Calculated properties

Q: What does r2SCAN+D3(BJ)-ATM give for Ba₂CaF₆ (barium calcium fluoride) in #71?
A: The m_e* is 0.53 m₀.

Q: What does PBEsol+SOC give for RbAgSnCl6 in P312?
A: The m_e* is 0.92 m₀.

Q: What does N12 give for RbTl₂TaO₄ (rubidium thallium tantalum oxide) in #8?
A: The m_e* is 0.83 m₀.

Task: estimate the r2SCAN meta-GGA result for Ga4B3As7 in R3m.
Answer: m_e* 0.13 m₀

Task: estimate the r2SCAN meta-GGA result for Ag₃ZrF₇ (silver zirconium fluoride) in #8.
Answer: m_e* 0.69 m₀

Q: What does r2SCAN meta-GGA give for ordered Mg₁.₅Hg₀.₅MnS₃ in #156 (remark: not the ground state)?
A: The m_e* is 0.33 m₀.

Task: estimate the DFT (PBEsol) result for ordered BeSn₀.₅Ge₀.₅As₂ in #82.
Answer: m_e* 0.29 m₀

Q: What does r2SCAN meta-GGA give for BaCaZnSb2 in Cmc21?
A: The m_e* is 0.28 m₀.

Task: estimate the DFT (PBEsol) result for K₂OsO₂Br₃Cl in #42 (remark: doubtful).
Answer: m_e* 0.84 m₀

Task: estimate the HSE12 result for CsRbK2Cd4As4 in C2/m.
Answer: m_e* 0.06 m₀

Task: estimate the vdW-DF3-opt2 result for ordered SrCaSi₀.₅Ge₀.₅O₄ in #5.
Answer: m_e* 0.42 m₀

Q: What does r2SCAN meta-GGA give for ordered CuIn₀.₅Al₀.₅O₂ in #12?
A: The m_e* is 0.53 m₀.